| Formula | Symmetry | Functional | Plasma frequency [eV] | RMS Fermi velocity [×10⁵ m/s] | ρ·λ [×10⁻¹⁶ Ω m²] | ω$_{p}$,min [eV] | Largest principal plasma frequency [eV] | Figure of merit ρλ along the optimal transport axis [×10⁻¹⁶ Ω m²] |
|---|---|---|---|---|---|---|---|---|
| orthorhombic N$_{3}$Sc$_{2}$Zr | Immm | r²SCAN | 5.46 | 8.31 | 14.1 | 5.21 | 5.73 | 13.2 |
| hexagonal NiP$_{2}$Sc$_{6}$ | P$\bar{6}$2m | r²SCAN | 2.31 | 2.57 | 24.4 | 1.49 | 3.40 | 11.5 |